At the DFT (PBEsol) level, ThC2 [I4/mmm] shows a density of 9.50 g cm⁻³ and a DOS at the Fermi level of 0.45 per eV per atom. When ThC2 (monoclinic, C2/c) is measured, the density is 8.96 g/cm³.
According to DFT (r2SCAN), MgCdSn2P4 [I-4] has a density of 4.09 g cm⁻³, a decomposition energy (negative if stable) of -1 meV/atom and an E_coh per atom of 3.15 eV atom⁻¹.